| Formula | Symmetry | System | Method | Remark | Result |
|---|---|---|---|---|---|
| cobalt nickel silicide (Co₃NiSi₈) | Pm3̄m | - | SCAN | doubtful | mean density of states in a window of roughly ±0.4 eV centred on EF 0.277 states/eV per atom |
| TaNbW2O8 | Cmm2 | -2% biaxial strain in the (010) plane | DFT (r2SCAN) | - | mean density of states in a window of roughly ±0.4 eV centred on EF 0.324 states/eV per atom; ΔE vs. the undeformed cell 21.18 meV per atom; direction-averaged in-plane stress σip (positive for tension) -15.04 GPa |
| cobalt iridium silicide (Co₃IrSi₈) | C2/m | - | RPBE | - | mean density of states in a window of roughly ±0.4 eV centred on EF 0.351 states/eV per atom |
| TiCoSi | Pnma | - | DFT (PBEsol) | - | mean density of states in a window of roughly ±0.4 eV centred on EF 0.785 states/eV per atom |
| MoWP₂I₂ | Pmc2₁ | under biaxial strain of -4.5% in the (010) plane | r²SCAN+D3(BJ) | - | mean density of states in a window of roughly ±0.4 eV centred on EF 0.522 states/eV per atom; ΔE vs. the undeformed cell 55.70 meV per atom; direction-averaged in-plane stress σip (positive for tension) -9.073 GPa |
| ordered Hf₀.₁₂₅Zr₀.₈₇₅N | C2/m | under biaxial strain of -1.5% in the (001) plane | DFT (PBEsol) | - | mean density of states in a window of roughly ±0.4 eV centred on EF 0.309 states/eV per atom; ΔE vs. the undeformed cell 7.829 meV per atom; direction-averaged in-plane stress σip (positive for tension) -7.349 GPa |
| FeP | Pnma | on the lattice of FeAs | DFT (PBE) | doubtful: the average over energy may be far from the value at the Fermi level itself, and can even change the other way | mean density of states in a window of roughly ±0.4 eV centred on EF 0.567 states/eV per atom |
| tungsten sulfide (WS₃) | P6/mmm | - | DFT-LDA | - | mean density of states in a window of roughly ±0.4 eV centred on EF 0.558 states/eV per atom |
| hafnium zirconium titanium sulfide (HfZr₂TiS₈) | Pmm2 | - | DFT (PBEsol) | doubtful | mean density of states in a window of roughly ±0.4 eV centred on EF 0.369 states/eV per atom; electron spin polarization in an energy window around EF 20.84 % |
| gallium oxide (Ga₃O₄) | Fd3̄m | - | DFT (PBE) | - | mean density of states in a window of roughly ±0.4 eV centred on EF 0.203 states/eV per atom |
| silver lithium oxide (AgLi₃O₈) | Amm2 | - | PBE+D3(BJ) | - | mean density of states in a window of roughly ±0.4 eV centred on EF 0.350 states/eV per atom |
| Al₆C₃P₂ | R3̄m | - | DFT (PBE) | - | mean density of states in a window of roughly ±0.4 eV centred on EF 0.100 states/eV per atom |
| cesium copper selenide (Cs₃Cu₈Se₆) | C2/m | - | rSCAN | doubtful | mean density of states in a window of roughly ±0.4 eV centred on EF 0.235 states/eV per atom |
| ordered VS₁.₇₅Se₀.₂₅ | R3m | - | DFT (PBEsol) | - | mean density of states in a window of roughly ±0.4 eV centred on EF 0.653 states/eV per atom; electron spin polarization in an energy window around EF 18.88 %; largest atomic spin magnetic moment 0.964 Bohr magnetons |
| molybdenum vanadium tin selenide (MoVSn₂Se₈) | Pm | under biaxial strain of -0.8% in the (001) plane | rev-vdW-DF2 | - | mean density of states in a window of roughly ±0.4 eV centred on EF 0.398 states/eV per atom; ΔE vs. the undeformed cell 0.677 meV per atom; direction-averaged in-plane stress σip (positive for tension) -0.535 GPa |
| tantalum tungsten molybdenum sulfide (TaW₂MoS₈) | P6̄m2 | - | DFT-LDA | doubtful | mean density of states in a window of roughly ±0.4 eV centred on EF 0.172 states/eV per atom |